First-principles data

Formula & System & Method & Remark & Change in the electron barrier on polarization switching (pointing away from the electrode minus toward it) [eV] \\
\hline
metal-ferroelectric-metal stack of (001)-oriented Pca2_1 Hf$_{0.5}$Zr$_{0.5}$O$_{2}$ and Ir(001) electrodes at zero bias & t$_{FE}$ = 8 cation layers, ordered alloy, Ir (FCC) strained to match the FE, single domain, abrupt metal/FE interfaces, P = 0 for cubic fluorite & TASK on r2SCAN+rVV10 geometries & the same calculation in r2SCAN+rVV10 missed its lab check; the electrode is strained by up to 7.4%; an electrode reconstructed; includes any change in the interface's bonding & -0.90 \\
short-circuited Mo(110)/Hf$_{0.5}$Zr$_{0.5}$O$_{2}$(001)/Mo(110) capacitor with a polar Pca2_1 film & 8 cation planes thick, ordered alloy, bcc Mo strained to fit the film, single domain, polarization counted from cubic fluorite, with Ge in place of all the outermost cations at its top interface, at the top electrode & LDA on r2SCAN+rVV10 geometries & the same calculation in r2SCAN+rVV10 missed its lab check; an interface reacted; includes any change in the interface's bonding & 1.49 \\